Computed values

Calculations on TiHf8 (P6/mmm) with OFR2 yield a theoretical band gap of 0.00 eV.
With HSE06, we obtain for the (100) surface plane of monoclinic Bi₂In₃Sr₂ (C2/m) (d_slab = 5.6 Å) a theoretical band gap of 0.00 eV.